DFT results

Li2MoSiN4 in I-4 by DFT (r2SCAN) → volume per atom 11.3 Å^3/atom
trigonal gallium monotelluride in P-3m1 by r2SCAN+rVV10 → calculated electronic band gap 0.63 eV; vs experimental value: GaTe (monoclinic, C2/m): band gap 1.8 eV (direct)
tetragonal Zn2AuInSn2Te8 in P-4 by hybrid DFT (HSE06) → calculated minimum vertical gap between the valence and conduction bands 0.93 eV
(10-12) hexagonal indium aluminum oxide InAlO3 surface in P63/mmc by DFT (r2SCAN) → surface energy 1.46 J/m^2
V5SbO15 in P4/n by r2SCAN+rVV10 (remark: without LO-TO splitting) → maximum zone-center phonon frequency (no LO-TO splitting) 1011 cm-1
tetragonal (NH4)4NbW3O12 in I-4m2 by DFT (r2SCAN) → difference in %R between polarizations (λ = 633 nm) 4 points, mean imaginary relative permittivity ε″ due to interband transitions in the 800–2500 nm range 0.9, spectrally averaged (700–1350 nm) volume-normalised absorption of a small nanosphere in water 48.1 μm² per μm³, spectrally averaged (400–700 nm) volume-normalised absorption of a small nanosphere in water 6.1 μm² per μm³
CsRbHfMoN4 in P213, (221) surface by DFT (r2SCAN) (remark: perhaps lowered by a distortion) → surface energy 1.25 J/m^2
trigonal sodium barium indium telluride NaBaInTe2 in P3m1 by hybrid DFT (HSE06) → calculated electronic band gap 1.75 eV
rhombohedral Ir3OsP3Te3Se2 in R3 by hybrid DFT (HSE06) → calculated electronic band gap 0.61 eV
tetragonal ZrGeTe in P4/nmm by DFT (r2SCAN) → bulk elastic modulus 40 GPa
Ac2Be2O5 in C2/c by DFT (r2SCAN) → optical dielectric constant 4.02, lowest zone-centre optical mode frequency 61 cm-1, highest zone-centre phonon wavenumber with the longitudinal-optical (LO) correction 893 cm-1, mean infrared-active phonon frequency 82 cm-1
monoclinic zirconium molybdenum nitride ZrMo2N4 in Cc by DFT (r2SCAN) → ΔHf -1.09 eV atom⁻¹
(011) orthorhombic calcium indium sulfide surface in Cccm by DFT (r2SCAN) → ionization potential (IP) 6.52 eV
Zr2O in P-31m, (0001) surface by DFT (r2SCAN) → surface energy 1.68 J/m^2
tetragonal In2P3N7 in P-421m, temperature: 300 by DFT (r2SCAN) → largest principal value of the r2SCAN BTE lattice thermal conductivity tensor at 300 K 3.02 W/mK, directionally averaged lattice thermal conductivity κl at 300 K for a monoisotopic composition (Peierls–Boltzmann equation, r2SCAN) 2.52 W/mK, Γ_4ph/Γ_total of heat-carrying phonons at 300 K (r2SCAN, BTE) 17.7 %, phonon mean free path at 50% cumulative lattice thermal conductivity at 300 K (BTE, r2SCAN) 3.0 nm, aa component of the lattice thermal conductivity tensor at 300 K (BTE with r2SCAN force constants) 3.02 W/mK, b-axis lattice thermal conductivity at 300 K from the Boltzmann transport equation with r2SCAN 3.02 W/mK
orthorhombic chromium aluminum germanide Cr3Al2Ge4 in Fdd2 by DFT (r2SCAN) → volume per atom 14.5 Å^3/atom
monoclinic Dy2GeSe in C2/c by DFT (r2SCAN) (remark: 4f moments left out) → total magnetic moment per atom 0.00 μB per atom
orthorhombic thallium barium tin telluride Tl2BaSnTe4 in Ama2 by r2SCAN+rVV10 → ΔHf -0.77 eV atom⁻¹
Mg2TaAlB8 in P6/mmm by DFT (r2SCAN) → volume per atom 9.1 Å^3/atom
rhombohedral MgCd3Ge2Te3Se3 in R3m by r2SCAN+rVV10 → calculated minimum vertical gap between the valence and conduction bands 1.19 eV
(001) tetragonal silicon(IV) sulfide surface in P-4m2 by r2SCAN+rVV10 → surface energy 0.14 J/m^2
(100) tetragonal tantalum germanide Ta3Ge surface in P42/n by DFT (r2SCAN) → surface energy 2.64 J/m^2
Cs4K2Ti2O7 in P21/c by DFT (r2SCAN) → calculated electronic band gap 4.18 eV
hexagonal sodium barium niobium oxide Na2BaNb4O8 in P63/mmc by r2SCAN+rVV10 with independent particles and HSE06's gap, where absorption reaches 1 per μm (remark: by direct transitions alone, 0.52 eV above the indirect gap) → photon energy at α = 1 × 10⁴ cm⁻¹ 2.11 eV
HfTiO in Cmmm, (111) surface by DFT (r2SCAN) → work function Φ 3.32 eV
BaS2 in Cmce, temperature: 600, bands: hse06, doping: 21 by Boltzmann transport at a constant relaxation time (r2SCAN's bands fitted to HSE06's, with spin-orbit coupling) → Seebeck coefficient at 600 K and an electron concentration of 10²¹ cm⁻³ in the constant relaxation time approximation -215 μV/K, electron transport effective mass at 600 K and a carrier density of 10²¹ cm⁻³ 1.09 mₑ, complexity factor Nv*K* for n-type doping of 10²¹ carriers/cm³ at 600 K 11.2, peak thermoelectric power factor (PF) for electrons at 600 K with a constant relaxation time of 10 fs 119.0 μW/(cm K²), best-axis power factor S²σ at optimal electron doping at 600 K for a relaxation time of 10 fs 333.8 μW/(cm K²), thermoelectric power factor (PF) anisotropy ratio, best/worst axis, with electron doping optimized for the best axis (T = 600 K) 33.3
CsTiMoO4(AsO4) in P3 by DFT (r2SCAN) → crystallographic density Dx 3.74 g/cm3, energy relative to the most stable decomposition products 12 meV per atom, cohesion energy 5.30 eV atom⁻¹
monoclinic Cu2Ge3O8 in C2/m by derived from displacements and Berry phases for the dielectric response (r2SCAN+U) → lowest polar transverse optical phonon frequency ωTO 158 cm-1
monoclinic barium tin sulfide BaSn7S8 in Cm by DFT (r2SCAN) → volume per atom 26.7 Å^3/atom
Tl2Sc2Te3Se in R-3m by DFT (r2SCAN) → volume per atom 30.6 Å^3/atom
tetragonal molybdenum silicide Mo2Si in I4/mcm by DFT (r2SCAN) → total magnetic moment per atom 0.00 μB per atom
rhombohedral tantalum vanadium cobalt germanide TaVCo2Ge2 in R3m, temperature: 300 by Boltzmann equation in PET-MAD, on a structure that the potential relaxed and DFT didn't → off-diagonal fraction κOD/κL at 300 K (phonon Boltzmann transport, MLFF) 0.94 %, 4ph share of the total scattering rate of heat-carrying phonons at 300 K (phonon BTE with an ML potential) 2.3 %, mean free path above which phonons carry half of the heat at 300 K (Boltzmann transport, machine-learned potential) 68.7 nm, MLIP lattice thermal conductivity in the a direction at 300 K from the phonon BTE 15.51 W/mK, κL along b at 300 K (BTE, MLIP) 15.51 W/mK, phonon thermal conductivity along the c axis at 300 K from the BTE with an ML potential 10.02 W/mK